Simulation summary

- orthorhombic gallium aluminum antimonide Ga3AlSb4 (Amm2, no. 38), +1.2% uniaxial deformation along [001]: PET-OMAD-S (machine-learned potential) lowest optical phonon at the zone centre (negative if imaginary) 42.56 cm⁻¹